[NbO(C₄H₄O₆)(OH)₂]⁻ anion in water, octahedral, singlet, ligand bound by 1 alcohol OH and 2 carboxyl O, protonated at alcohol O and coordinated alcohol O; ligand, in any protonation state: L-tartrate by B3LYP-D4/C-PCM with 12 explicit outer waters → mean length of the Nb–O bonds to the ligand's carboxyl donors 2.115 Å, mean bond length from Nb to the ligand's alcohol OH 2.359 Å, average Nb=O bond length 1.756 Å, average Nb–OH bond length 1.950 Å, number of H-bonds donated to outer-shell waters 3, number of hydrogen bonds accepted from outer-sphere water molecules 8